Simulation summary

formula, symmetry, system, theory, average DOS within approximately ±0.4 eV of the Fermi level [states/eV per atom], spin polarisation in the vicinity of the Fermi level [%], net spin magnetic moment per cell [μ_B], maximum local spin moment [μ_B]
Al8 Mn5, R3m, "substitutional Zn on the Al site (next to 8 Al and 3 Mn), site fraction 1/16", PBEsol, 0.680, -13.06, 3.731, 1.572